Simulation summary

According to DFT (r2SCAN), an O atom (bonded to 2 In and 2 Ga; 3.54 Å from the defect) at an O vacancy (charge +2; the missing O was bonded to 3 Ga; nearest metals Ga at 2.4 Å, Ga at 2.8 Å, Ga at 2.9 Å, Ga at 3.2 Å and Ga at 3.3 Å) in amorphous phase of In-Ga-Zn-O with 1:4:1 cation stoichiometry (remark: such values missed their lab check; a learned potential made the glass; includes a lasting rearrangement of the glass) has a ¹⁷O NMR quadrupolar coupling parameter C_Q of 3.34 MHz and a quadrupolar asymmetry parameter ηQ of 0.88.

At the r²SCAN+rVV10 level, the etch step (*Ge)2(*SiH)Ge• + COF2(g) → (*Ge)2(*SiH)GeF + COF(g) (the dangling bond taking F from COF2) on dimerized Si0.5Ge0.5(100)-(2×1) with all dimer atoms singly capped by hydrogen (computational cell spanning 1.22 nm² in the surface plane) (remark: one random arrangement of the alloy) shows a vibrational zero-point correction to ΔE‡ with respect to the pre-reaction adsorption complex of -0.08 eV, a zero-point energy correction to the TS energy with respect to the isolated reactants of -0.07 eV, a zero-point contribution to the adsorption energy of the reactant of 0.01 eV and a ZPE(separated products) − ZPE(separated reactants) of -0.10 eV.

At the HSE06+D3(BJ)//r²SCAN+rVV10 level, an adsorbed Sn monomer on ML 1T-HfS2 (remark: the same calculation in r2SCAN+rVV10 missed its lab check on metal adatoms; the program warned about an electronic state; may depend on the cell and k-mesh) shows an adatom adsorption energy E_ads (gas-phase atom as zero, negative if bound) of -1.929 eV.

According to B3LYP-D4/C-PCM, the third intermediate in the aqueous cleavage of the Si-Si bond of SiF3-Si(OH)3 (a cluster model of silicon) by HF2⁻ (3 further explicit waters, etchant at 1 mol/L, associative path; at this point: with the bond broken and a new group on the center) has a Si-Si bond distance (bond to the leaving group) of 5.036 Å.

At the RPBE//rev-vdW-DF2 level, Si3H8 on the Si-terminated CoSi2(111) surface bearing 3.4 acetylacetonate ligands per nm² (1.49 nm² cell, acac: acetylacetonate) (remark: the same calculation in rev-vdW-DF2 missed its lab check on clean surfaces; the layer has a lower arrangement that the search missed; the clean surface's cell may differ in width) shows an adsorption energy difference from the bare surface (positive if weaker) of -0.07 eV.

At the DFT (r2SCAN) level, zirconium trialuminide (ZrAl3) (I4/mmm, no. 139) (D0₂₃, sheared on (001) toward [010] under pure shear stress, all other stresses relaxed) shows an ε⊥ (normal to the slip plane) at shear strain γ = 21% of 2.4 %, an ε⊥ (normal to the slip plane) at shear strain γ = 23.4% of 3.1 %, an ε⊥ (normal to the slip plane) at shear strain γ = 24.5% of 3.5 % and an ε⊥ (normal to the slip plane) at shear strain γ = 24.9% of 3.7 %.

At the DD-RSH-CAM level, Nb on the In site in indium monoantimonide-I (remark: this method missed its lab check) shows an only stable charge state of 0.00 e.

According to HSE06+D3(BJ)//r²SCAN+rVV10, the Ni_6 cluster on the clean wurtzite ZnO(10-10) surface (unreacted on the surface) (remark: the same calculation in r2SCAN+rVV10 missed its lab check) has an energy change on going from the flat-lying to the heaped or upright form of 0.56 eV.

According to rev-vdW-DF2, an ordered monolayer of the aminosilane C16H21NSi (O-H* + R-SiMe2(NMe2) → O-SiMe2R* + HNMe2, R = biphenyl-4-yl) on OH-terminated 4H-SiC(0001), one OH per outermost Si atom (packing density 2.44 molecules/nm², 1 per supercell) (remark: not checked against measurements; on the hexagonally stacked one of this polytype's two terraces) has an energy of reaction per attached molecule starting from the unfunctionalised substrate and the gas (negative if downhill) of -0.37 eV and an areal reaction energy ΔE/A (uncoated surface and gas as reference, ΔE < 0 favorable) of -0.9 eV/nm².

At the BEEF-vdW + harmonic transition-state theory on rescaled rev-vdW-DF2 geometries and vibrations level, inward diffusion of S at the Al/Rh-terminated RhAl(110) surface (1.3 S atoms/nm², from its most stable site on the surface to that 2.15 to 4.3 Å deep) (remark: not checked against measurements; the saddle leads to a state with a displaced host atom) shows a log₁₀ rate constant (s⁻¹) at 200 °C of -54.2, a log₁₀ rate constant (s⁻¹) at 300 °C of -42.6 and a log₁₀ rate constant (s⁻¹) at 400 °C of -34.4.

At the r²SCAN+rVV10 + transition-state theory with a kT/h prefactor level, near-interface V_O for SiO2 on the polar c-plane faces of 4H-SiC (3.1 Å into the amorphous SiO2 from interface 1, the Si face, (0001), of 4H-SiC against SiO2, total charge 0, reaction: Si-Si + a free H atom → Si• + H-Si, or a bridge of H) (remark: one path at one site in one model; the reactants have a lower arrangement; not checked against measurements) shows a decadic logarithm of the forward rate constant in 1/s, corrected for zero-point energy, at 125 °C of 3.2 and a decadic logarithm of the forward rate constant in 1/s, corrected for zero-point energy, at 400 °C of 7.4.

According to r²SCAN+rVV10, the band of the symmetric C-H stretch of CH3 bonded to C (2 modes per cell) at the reacting site after the step Ru(dmbd)(CO)3 → Ru(dmbd)(CO)2* + CO* (dmbd = 2,3-dimethylbutadiene) on bare Al(111) (1.1 nm² cell) (remark: the product may have lower forms) has a ⟨d⟩ of the stretching bonds of 1.095 Å and an interatomic force constant along the bond axis, from the Cartesian Hessian of 29.2 eV/Å².

At the PBEsol on HSE06 geometries level, substitutional Te paired with substitutional Te in diamond cubic elemental silicon (Fd-3m, no. 227) (charge +1, spin 1/2, about C3v symmetry, nucleus: Si with 4 Si at 2.34 to 2.36 Å, 5.75 Å from the atom with the most spin, mean of 3 alike) (remark: probably depends on the cell's size; the isotropic part lacks core polarization) shows an isotropic hyperfine interaction with the ²⁹Si nucleus of -17.8 MHz and an axial component b of the ²⁹Si hyperfine tensor (A∥ = a + 2b) of -0.38 MHz.

According to r²SCAN+rVV10, Ba:Hf0.5Zr0.5O2 in the antipolar Pbca phase, 6.25 cation% Ba, with compensating V_O on 3.12% of O sites (in-plane cell vectors of the polar phase's (111) plane scaled by 0% biaxial strain, own orientation of lowest energy, one special quasi-random Hf15Zr15Ba2O62 cell) has an average effective coordination number of O of 3.2 and a mean bond length at O sites of 2.135 Å.

According to LAK on r²SCAN geometries, an O atom (bonded to 3 Ga; 2.70 Å from the defect) at an O vacancy (charge 0; the missing O was bonded to 3 Ga; nearest metals Ga at 1.4 Å, Ga at 1.7 Å, Ga at 2.3 Å, Ga at 3.0 Å and Ga at 3.6 Å) in amorphous-phase Ga2O3 (remark: such values missed their lab check; a learned potential made the glass) has a ¹⁷O NMR quadrupolar coupling parameter C_Q of 6.33 MHz.

At the RPBE + harmonic transition-state theory on rescaled rev-vdW-DF2 geometries and vibrations level, nitrogen out-diffusion at the Si-terminated MnP-type RhSi(011) surface (b < a < c setting, least strongly bound N of an adlayer of 5.1 nm⁻² (4/cell), others kept on the surface, most stable subsurface site (≤ 2.15 Å deep) → most stable surface site) (remark: not checked against measurements; the saddle leads to a state with another adatom moved) shows a log₁₀ rate constant (s⁻¹) at 200 °C of 3.0, a log₁₀ rate constant (s⁻¹) at 300 °C of 4.8 and a log₁₀ rate constant (s⁻¹) at 400 °C of 6.1.

According to optB88-vdW//rev-vdW-DF2, PF3(ads) → PF2(ads) + F(ads) on Al-terminated NiAl(100) (remark: not checked against measurements; an adsorbate has partly split) has a reaction energy with each species adsorbed separately of -1.87 eV.

According to r²SCAN molecular dynamics, the recoil ejection of Cl from the surface of a-InGaZnO4 dosed with 6.0 HCl per nm², starting from the bare surface (Cl atom 0.59 Å below the topmost atom, with 1 Cl-Zn bond to the surface, 5.093 eV recoil along the outward surface normal, 1.16 nm² cell, 0 K, single trajectory) (remark: a learned potential made the glass) has a restoring force on Cl at 10.3 fs of 1.53 eV/Å, a restoring force on Cl at 20.8 fs of 1.88 eV/Å, a restoring force on Cl at 32.8 fs of 1.70 eV/Å, a restoring force on Cl at 46.3 fs of 1.36 eV/Å, a restoring force on Cl at 62.8 fs of 0.97 eV/Å and a restoring force on Cl at 80.8 fs of 0.56 eV/Å.

According to RPBE//r²SCAN+rVV10, the reaction NH3 → NH2* + H* (dissociative adsorption) on bare HfO2(-111) in the monoclinic phase (calculated in a cell of 1.31 square nanometers) (remark: r2SCAN+rVV10 missed its lab check on barriers) has a ΔE‡ relative to the adsorbed reactants of 0.73 eV, an E(TS) − E(separated reactants) of -0.05 eV and a ΔE‡_rev of 0.05 eV.

At the DFT-PBEsol level, the band of the rock of CH3 bonded to Si (mixed with the antisymmetric Si-C stretch of CH3 bonded to Si; the 2nd highest in wavenumber of 3 such; 2 modes per cell) at the reacting site before the step O-SiMe3* + MgCp2 → O-Mg(C5H5)* + Si(C5H5)Me3 (earlier: SiMe3(NMe2) binds at O-H and loses NMe2 as HNMe2) on α-cristobalite SiO2(101) with 4.9 single silanols per nm² (1.6 nm² cell) (remark: not checked against measurements) shows an absolute IR intensity A per cell (E-field perpendicular to the surface) of 0.0 km/mol.

At the DD-PBE0 on HSE06 geometries level, Ga on In's site next to Ga on In's site in bixbyite In2O3 (Ia-3) (charge +1, spin 1/2, on the In site with 6 O at a mean 2.18 Å and the In site with 6 O at a mean 2.19 Å, about C1 symmetry, nucleus: In with 6 O at 2.09 to 2.32 Å, 4.85 Å from the atom with the most spin) shows a ¹¹⁵In nuclear quadrupole coupling constant of -197 MHz and a spin density integrated over the atom's Voronoi cell of 0.000 electrons.

At the hybrid DFT (HSE06) level, Be on the Al site paired with the H interstitial in wurtzite aluminium nitride (P63mc, no. 186) (charge -1, spin 1/2, about Cs symmetry, nucleus: Al with 4 N at 1.87 to 1.91 Å, 3.86 Å from the atom with the most spin, mean of 2 alike) (remark: this charge is never the stable one; the isotropic part lacks core polarization) shows a smallest-magnitude principal value of the ²⁷Al hyperfine tensor of 41.0 MHz, an intermediate-magnitude principal value of the ²⁷Al hyperfine tensor of 41.1 MHz and a principal ²⁷Al hyperfine coupling of largest magnitude of 52.0 MHz.

At the harmonic transition-state theory on RPBE//rev-vdW-DF2 level, the reaction Al(Me-amd)I* → Al(Me-amd)* + I* on Al/Cu-terminated η2-CuAl(001) (axes b < c < a) (Me-amd: N,N'-dimethylacetamidinate) (remark: the saddle has no imaginary mode on a rigid slab) shows a log10 of the forward rate constant in s⁻¹ at 200 °C of 4.5, a log10 of the forward rate constant in s⁻¹ at 300 °C of 5.9, a log10 of the forward rate constant in s⁻¹ at 400 °C of 6.9 and a log10 kb (s⁻¹ per site, unit coverages) at 300 °C of 12.0.

At the rev-vdW-DF2 level, Ta-substituted ZrSi2(021) (Si-terminated, one Si → Ta, site depth 0.4 Å) (unit-cell axes c < a < b, Ta not retained on the lattice site) (remark: metastable, as a structure with a displaced host atom lies lower) shows a height of Ta relative to the top atomic plane of the clean surface of -0.03 Å, a distance of Ta from the ideal lattice position of 0.86 Å, a Ta–Si NN distance of 2.47 Å, a Ta–Zr NN distance of 2.74 Å, an AIM atomic charge q_Ta of 0.20 e and a max. host atom displacement of 0.39 Å.

At the rev-vdW-DF2 level, the reaction Rh(hfac)(CO)2* → Rh(CO)2* + hfac* on Rh(211) precovered with 5.6 Al per nm² (1.78 nm² cell, hfac: hexafluoroacetylacetonate) (remark: this method missed its lab check on clean surfaces' barriers; DFT didn't follow the whole path) shows a transition-state energy relative to the gas-phase reactant of -3.46 eV.

According to DFT (LDA), monoclinic (P21/c) HfO2 with Sc on 12.5% of the cation sites and compensating vacancies on 3.12% of the O sites (clamped to the polar phase's (001) plane at +2% biaxial strain, in its own lowest orientation, one quasi-random Hf28Sc4O62 cell) (remark: not checked against measurements) has a ΔE vs. polar Pca21 film of -79.5 meV per formula unit.

At the LDA on r²SCAN+rVV10 geometries level, a TiN(001)/P4mm-KNbO3(001)/TiN(001) capacitor under short-circuit boundary conditions (17 cation planes thick, ending in KO, rock-salt TiN strained to fit the film, started as one domain, polarity named as it started) (remark: the same calculation in HSE06 missed its lab check; the electrode is strained by up to 6.0%; the film split into two opposed domains, so its polarization and field are only means; carriers spilled into the film in r2SCAN+rVV10, so barriers and fields reflect a pinned band edge, not the interface; rough, as the potential in the film isn't linear) shows a Schottky barrier for electrons ΦBn (P away from the contact) of -0.52 eV, a conduction-band offset from the electrode Fermi level (P toward the interface) of -0.51 eV, a hole Schottky barrier height with polarization pointing away from the interface of 2.01 eV and a Schottky barrier for holes ΦBp (P toward the contact) of 1.99 eV.

According to LAK on r²SCAN geometries, a Ga atom (neighbours O at 1.82, 1.84, 1.90 and 1.94 Å; nearest metal Zn at 2.84 Å; 3.3 Å from the defect) at interstitial H (charge +1; as a hydroxyl; nearest metals Ga at 2.3 Å, Ga at 2.6 Å, Ga at 2.7 Å, Ga at 3.1 Å and Ga at 3.3 Å) in amorphous Ga-Zn mixed oxide with a molar Ga-to-Zn ratio of 2:1 (remark: such values missed their lab check; a learned potential made the glass; includes a lasting rearrangement of the glass) has a ⁷¹Ga C_Q of 24.8 MHz and a quadrupolar asymmetry parameter ηQ of 0.83.

According to r²SCAN+rVV10, the ligand transfer F* + Al(CH3)3 → CH3* + AlF(CH3)2, which hands CH3 to a top Hf atom (originally bonded to 6 F) on amorphous HfF4 (1.39 nm² cell) (remark: this method missed its lab check on barriers; a higher saddle may lie on the way; a lower path may exist; a more strongly bound state lies off this path; one site of one small amorphous model) has a highest overall barrier between any state and a later state, with the desorption step counted of 1.85 eV.

According to PBEsol on HSE06 geometries, Na on the Al site in sapphire (aluminum(III) oxide) (charge +1, spin 3/2, about C3 symmetry, nucleus: Al with 6 O at 1.85 to 1.97 Å, 2.92 Å from the atom with the most spin, mean of 3 alike) (remark: the ground state is unsure) has a quadrupole coupling constant CQ(²⁷Al) of 1.16 MHz and a spin density integrated over the atom's Voronoi cell of -0.002 electrons.

According to LAK on r²SCAN geometries, an O atom (bonded to 3 Ga; 3.39 Å from the defect) at an O vacancy (charge 0; the missing O was bonded to 1 In, 1 Ga and 1 Zn; nearest metals In at 1.8 Å, Ga at 2.0 Å, Zn at 2.2 Å, In at 3.3 Å and In at 3.5 Å) in amorphous phase of In-Ga-Zn-O with 2:3:1 cation stoichiometry (remark: such values missed their lab check; a learned potential made the glass; includes a lasting rearrangement of the glass) has a ¹⁷O NMR quadrupolar coupling parameter C_Q of 5.75 MHz.

According to r²SCAN ΔSCF, a Ga atom (with a share of the trapped electrons; neighbours O at 1.88, 1.91 and 1.92 Å; nearest metal Ga at 2.54 Å; 1.66 Å from the defect) at an O vacancy (charge 0; the missing O was bonded to 2 Ga and 1 Zn; nearest metals Ga at 1.5 Å, Ga at 1.7 Å, Zn at 2.5 Å, Ga at 3.5 Å and Ga at 3.8 Å) in amorphous Ga-Zn mixed oxide with a molar Ga-to-Zn ratio of 1:1 (remark: not checked against measurements; a learned potential made the glass) has a Ga 2p XPS binding energy shift vs. the mean over Ga atoms in the defect-free film of 0.01 eV.